DFT (PBEsol) predicts that SrLiSb in P-6m2 has a hole effective mass (harmonic mean over directions) of 0.397 mₑ, an arithmetic mean of the Voigt and Reuss shear moduli of 24.15 GPa, a Hill Young's modulus EH of 58.66 GPa, an elastic stiffness coefficient c11 of 80.20 GPa and an elastic stiffness coefficient c12 of 19.60 GPa.
r2SCAN+rVV10 predicts that ZrTi2TaN4 in P2/m has a mean density of states in a window of roughly ±0.2 eV centred on EF of 0.412 states/eV per atom.
r2SCAN+SOC predicts that La4Mg3Ga in R-3m has an atomic volume of 30.1 Å³ per atom.
DFT (r2SCAN) predicts that In4AlAs5 in Imm2 has a D_calc of 5.248 g/cc, a ⟨dNN⟩ of 2.568 angstrom, a unit-cell parameter a of 4.254 angstrom, a length of lattice vector b of 21.29 angstrom, a c-axis lattice parameter of 6.016 angstrom and a mean distance between the aluminum site and the 4 closest atoms of 2.486 angstrom.
DFT (PBEsol) predicts that TiMn2O6 in P-31m (remark: not the ground state; without LO-TO splitting) has an ω_max(Γ) of 747 cm-1.
hybrid DFT (HSE06) predicts that AlSn3C3N in Pm has a computed VBM–CBM gap of 1.83 eV.
HISS gives Hf2FeCoAl8 in I4/mmm a computed VBM–CBM gap of 0.00 eV.
DFT (r2SCAN) predicts that MoRh6Sn in P4/mmm (cell parameters taken from MoRh6Ga) has a ⟨dNN⟩ of 2.651 angstrom and a mean distance between the tin site and the 12 closest atoms of 2.727 angstrom.